1. InGaZnO4 (amorphous, quench rate = 3 K/ps), Ga atom (bonded to 4 O; 2.72 Å from the defect) at interstitial H (charge -1; as H on metal; nearest metals In at 1.8 Å, Ga at 2.7 Å, Zn at 2.9 Å, Ga at 2.9 Å and In at 2.9 Å): r²SCAN (remark: not checked against measurements; a learned potential made the glass; usually not the lowest form at this charge; includes a lasting rearrangement of the glass; without the cell's charged background, about 0.2 eV higher per unit of positive charge; with the core hole its sign may differ) initial-state Ga 1s core-level shift (CLS) from the mean Ga binding energy in the defect-free film -0.08 eV, initial-state ΔBE(Ga 1s) vs. the same atom without the defect -0.05 eV
2. unsupported 8-cation-layer (101) slab cleaved from ferroelectric o-Hf0.5Zr0.5O2 (Pca21), polar c axis, alternating Hf/Zr planes, 2 × (O → 2 F) per 37 Å² surface cell on each side: r²SCAN+rVV10 (remark: not checked against measurements; it may have no barrier to the lower form; only metastable) average Bader charge per cation in cation layer 1 from the P+ surface 2.68 e, average Bader charge per cation in cation layer 2 from the P+ surface 2.69 e, average Bader charge per cation in cation layer 3 from the P+ surface 2.68 e, average Bader charge per cation in cation layer 4 from the P+ surface 2.67 e, average Bader charge per cation in cation layer 5 from the P+ surface 2.67 e, average Bader charge per cation in cation layer 6 from the P+ surface 2.67 e
3. reaction GeCl3(OAc)⁺(g) → GeCl2(OAc)(g) + Cl⁺(g): ωB97M-V//ωB97X-D3(BJ) (remark: not checked against measurements) D(0 K) 6.66 eV
4. orthorhombic Pca2₁ Hf0.5Zr0.5O2, zero stress, single Hf16Zr16O64 SQS, lowest-energy unconstrained switching path found, 32 f.u. reversed: r²SCAN+rVV10 (remark: not checked against measurements) polarisation switching barrier 56.8 meV per formula unit